crystal; symmetry; case; theory; result
rhombohedral Mg2 Sn3; R-3m; lattice fixed to that of Mg2In3; DFT (r2SCAN); lowest q = 0 optical phonon frequency ν_opt (minus sign if imaginary) 24.36 1/cm
cubic Al4 Lu1 Nb1; F-43m; -; hybrid DFT (HSE06); lowest q = 0 optical phonon frequency ν_opt (minus sign if imaginary) 132.9 1/cm
monoclinic Ag1 O3 Te1; P21/m; -; MACE-MPA-0 (machine-learned potential); lowest q = 0 optical phonon frequency ν_opt (minus sign if imaginary) 25.14 1/cm
LaHgS2; Pmma; -; DFT-PBEsol; lowest q = 0 optical phonon frequency ν_opt (minus sign if imaginary) -206.2 1/cm
trigonal C1 Ga1 Ta1 Zr1; P-3m1; -; hybrid DFT (HSE06); lowest q = 0 optical phonon frequency ν_opt (minus sign if imaginary) 67.79 1/cm
monoclinic Ag1 As1 Sr4; P2/m; -; HSE06+D3(BJ); lowest q = 0 optical phonon frequency ν_opt (minus sign if imaginary) 39.38 1/cm
trigonal As1 Ba1 H1 Zn1; P3m1; -; DFT-PBEsol; lowest q = 0 optical phonon frequency ν_opt (minus sign if imaginary) 107.1 1/cm
monoclinic ordered Cs0.4Li0.6At; C2/m; -; DFT-PBEsol; lowest q = 0 optical phonon frequency ν_opt (minus sign if imaginary) 22.93 1/cm
In2Ga3Sb3As2; R3m; -; MACE-MPA-0 (machine-learned potential); lowest q = 0 optical phonon frequency ν_opt (minus sign if imaginary) 30.58 1/cm
CsNa2Bi; Pmmn; -1.5% uniaxial strain along [010], other dimensions held; DFT (r2SCAN); lowest q = 0 optical phonon frequency ν_opt (minus sign if imaginary) 37.08 1/cm
K2CdBr2Cl2; C2/m; -2.25% biaxial strain in the (001) plane; DFT (r2SCAN); lowest q = 0 optical phonon frequency ν_opt (minus sign if imaginary) 55.90 1/cm
tetragonal La1 Lu1 O8 V2; I-4m2; under biaxial strain of +1% in the (001) plane, other dimensions fixed; DFT-PBEsol; "lowest q = 0 optical phonon frequency ν_opt (minus sign if imaginary) 92.05 1/cm; ε∞ (isotropic average) 4.329; zero-frequency electronic refractive index (directional average) 2.081; refractive index difference ne − no 0.218"
rhombohedral Al4 Cu1 Pt1 Rh2; R-3m; -; DFT (r2SCAN); lowest q = 0 optical phonon frequency ν_opt (minus sign if imaginary) 85.88 1/cm
trigonal Al2 Ba1 Hg2 Sc1; P-3m1; -; hybrid DFT (HSE06); lowest q = 0 optical phonon frequency ν_opt (minus sign if imaginary) 63.25 1/cm
orthorhombic Cr1 Ni2; Cmcm; lattice fixed to that of WNi2; DFT (r2SCAN); lowest q = 0 optical phonon frequency ν_opt (minus sign if imaginary) 84.82 1/cm
tetragonal Pd1 Sb3 Zr2; P-4m2; -; hybrid DFT (HSE06); lowest q = 0 optical phonon frequency ν_opt (minus sign if imaginary) 56.96 1/cm